Computed values

With GFN1-xTB (tight binding), we obtain for ordered In0.5Al0.5P0.5As0.5 (R3m) (-1.5% (0001) biaxial strain) an E_strained − E_unstrained of 3.498 meV per atom and a mean in-plane normal stress in the tension-positive convention of -1.620 GPa.
With r²SCAN, we obtain for inverse perovskite Ca3PbO (+2% strain along the [110] axis, no transverse cell relaxation) an E_strained − E_unstrained of 3.164 meV per atom and a uniaxial normal stress (compression negative) of 2.382 GPa.
With Buckingham (force field), we obtain for titania (Fd-3m) (+2.25% biaxial strain parallel to (001), zero out-of-plane strain) an E_strained − E_unstrained of 12.53 meV per atom and a mean in-plane normal stress in the tension-positive convention of 3.345 GPa.
With PBE, we obtain for rock-salt lead(II) telluride (ε_[111] = +1.5%, uniaxial) an E_strained − E_unstrained of 0.926 meV per atom and a uniaxial normal stress (compression negative) of 0.576 GPa.
Calculations on Rb2PdF6 (Fm-3m) (-3% biaxial strain in the (001) plane) with rev-vdW-DF2 yield an E_strained − E_unstrained of 3.495 meV per atom and a mean in-plane normal stress in the tension-positive convention of -1.180 GPa.
With CHGNet 0.3.0 (machine-learned potential), we obtain for rutile hafnium dioxide (ε_[110] = +2%, uniaxial) an E_strained − E_unstrained of 5.164 meV per atom and a uniaxial normal stress (compression negative) of 6.462 GPa.
Calculations on Fe3Co2 (I4/mmm) (+0.75% (001) biaxial strain) with MEAM (force field) yield an E_strained − E_unstrained of 0.747 meV per atom and a mean in-plane normal stress in the tension-positive convention of 1.379 GPa.
Calculations on cubic CsO4Cl (+3.6% biaxial strain parallel to (111), zero out-of-plane strain) with SevenNet-l3i5 (machine-learned potential) yield an E_strained − E_unstrained of 3.745 meV per atom and a mean in-plane normal stress in the tension-positive convention of 0.675 GPa.
With PBEsol, we obtain for monoclinic AlNbO4 (C2/m) (+2.4% uniaxial strain along [100]) an E_strained − E_unstrained of 4.299 meV per atom and a uniaxial normal stress (compression negative) of 5.054 GPa.
Calculations on PbSiS3 (R3c) (+2% strain along the [0001] axis, no transverse cell relaxation) with PET-OMat-S (machine-learned potential) yield an E_strained − E_unstrained of 1.128 meV per atom and a uniaxial normal stress (compression negative) of 0.596 GPa.
With PET-MAD-S 1.6 (machine-learned potential), we obtain for ordered Si0.5Ge0.25Sn0.25 (P3m1) (+2.4% (10-10) biaxial strain) an E_strained − E_unstrained of 12.12 meV per atom and a mean in-plane normal stress in the tension-positive convention of 3.179 GPa.
Calculations on Al2AsSb (R3m) (+4.5% shear strain between [1-100] and [0001]) with PET-OMAD-S (machine-learned potential) yield an E_strained − E_unstrained of 4.359 meV per atom and a shear component of the stress tensor of 1.188 GPa.
Calculations on GeSi2P4 (P2_1/m) (-1.2% (100) biaxial strain) with PBEsol yield an E_strained − E_unstrained of 2.185 meV per atom and a mean in-plane normal stress in the tension-positive convention of -1.165 GPa.
Calculations on lead palladium oxide (Imma) (+1.5% strain along the [001] axis, no transverse cell relaxation) with PBE yield an E_strained − E_unstrained of 0.774 meV per atom and a uniaxial normal stress (compression negative) of 1.197 GPa.
With PET-OMat-S (machine-learned potential), we obtain for ordered In0.75Ga0.25Sb0.25As0.75 (Pm) (-2.25% (001) biaxial strain) an E_strained − E_unstrained of 8.614 meV per atom and a mean in-plane normal stress in the tension-positive convention of -2.048 GPa.
With PBEsol, we obtain for ordered ZnS0.5Se0.25Te0.25 (P3m1) (ε_[0001] = +4.5%, uniaxial) an E_strained − E_unstrained of 14.16 meV per atom and a uniaxial normal stress (compression negative) of 4.665 GPa.